Simulation summary

RbGeI2Br (Cm) | r2SCAN+rVV10 | number of electrons in occupied 4p states per Rb atom 6.0 | band center ε_4p − E_VBM of occupied Rb states -11.80 eV | number of electrons in occupied 4s states per Ge atom 1.9 | band center ε_4s − E_VBM of occupied Ge states -7.48 eV | number of electrons in occupied 4p states per Ge atom 1.9 | number of electrons in occupied 5p states per I atom 5.3
monoclinic Na₃ScNp₂S₆ (C2/m) | r2SCAN | n-type DOS effective mass 0.68 m_0 | CB effective density of states at 300 K 1.4e+19 cm⁻³ | ΔE to next CB (same spin) 0.40 eV | separation between Ec↑ and Ec↓ 0.34 eV | mh 1.2 m_0 | DOS effective mass m*_DOS (holes) 1.7 m_0
CsCl-type ScCo | r2SCAN | normalized volume derivative of the magnetic moment, (V/M)(dM/dV) 1.86 | bulk modulus (K) 101 GPa
LaPuCl6 (P-6) | HSE06 | theoretical band gap 3.3 eV
tetragonal FeCoPt₂ (P4/mmm) | r2SCAN | number of electrons in occupied 3d states per Fe atom 6.5 | band center ε_3d − EF of occupied Fe states -3.63 eV | number of electrons in occupied 3d states per Co atom 7.7 | band center ε_3d − EF of occupied Co states -2.49 eV | number of electrons in occupied 5d states per Pt atom 9.0 | band center ε_5d − EF of occupied Pt states -3.75 eV
Cr2Rh6Pt (C2/m) | r2SCAN | principal component of the electric field gradient at the chromium site 0.48 ×10²¹ V/m² | EFG asymmetry parameter η at the Cr site 0.24 | magnitude of the Cr quadrupole coupling constant 1.73 MHz | maximum chromium nuclear quadrupole resonance (NQR) frequency 0.875 MHz
monoclinic Ta₂RhIrSn₂ (Pm) | r2SCAN | shortest Rh–Sn bond length 2.65 Å | shortest Ta–Ir bond length 2.66 Å | shortest Ir–Sn bond length 2.67 Å | shortest Ta–Rh bond length 2.67 Å
MgCoCrS4 (Imma) | r2SCAN shifted to the HSE06 gap | refractive index na at 589 nm 3.38 | refractive index at 589 nm for light polarized along b 3.20 | refractive index nc at 589 nm 3.27